Simulation summary

| compound | space group | case | measured | method | electron affinity (EA) [eV] |
|---|---|---|---|---|---|
| WO2 | P63/mmc | sheet, 1 layer | - | PBE | 5.1 |
| InN (indium nitride) | - | (11$\bar{2}$0) surface plane, film 7.1 angstroms in thickness | InN (P63mc): electron affinity = 5.8 eV | revPBE+D3(BJ) | 4.7 |
| GeTiO$_4$ | P$\bar{4}$2$_1$m, no. 113 | (100) surface plane, film 9.1 angstroms in thickness | - | LDA | 6.2 |
| SiSn | P3m1 | (11-20) surface, 4.2 Å film, hydrogen-capped | - | PBEsol | 3.1 |